Q: What does DFT (LDA) give for Y2ScInN4 in Cmmm (under an applied pressure of 2.5 GPa)?
A: The calculated energy band gap is 0.8 eV.

Q: What does HSE06+D3 give for H5NBr2 in Imm2 (with the lattice vectors of H5NCl2)?
A: The average distance from each atom to its closest neighbor is 1.260 Å and the mean first-shell distance ⟨R⟩ for the Br site is 1.723 Å.